Simulation summary

ScRhZrRuTe₂(112̄0) surface (R3m)
functional: r²SCAN
r2SCAN-calculated energy of nondissociative adsorption of CH₄: -0.25 eV

TaNbSi(101) surface (Fmmm)
functional: r²SCAN
r2SCAN-calculated energy of nondissociative adsorption of CH₄: -0.32 eV